Calculated properties

| compound | system | method | remark | result |
|---|---|---|---|---|
| Ba-doped antipolar orthorhombic Pbca HfO2 with 6.25% Ba on the cation sites and 3.12% charge-compensating O vacancies on the O sites | coherent with the (001) plane of the polar phase at +2% biaxial strain, in its own most stable orientation, one SQS supercell (Hf30Ba2O62) | r2SCAN+rVV10 | - | effective coordination number of Ba 7.1; mean bond length of Ba 2.643 Å; effective coordination number of Hf 6.5; mean bond length of Hf 2.134 Å; effective coordination number of O 3.2; mean bond length of O 2.134 Å |
| amorphous InGaZnO4 with 6.9 OH per nm² | band of the bend of OH bonded to Al and In (the lower in wavenumber of 2 such; 2 modes per cell) at the reacting site after the step O-H* + AlMe3 → O-AlMe2* + CH4, 1.2 nm² cell | rev-vdW-DF2 | not checked against measurements; one small patch, and a learned potential made the glass; the product may have lower forms; less sure, as it couples to atoms that were held | infrared intensity (per cell, field normal to the surface) 3.5 km/mol |